First-principles data

According to r²SCAN+rVV10, anti-Ruddlesden-Popper Ca4Sb2O (space group I4/mmm) has an ε<sub>static</sub> (polaron model input) of 21.9 and an average LO phonon energy of 28 meV.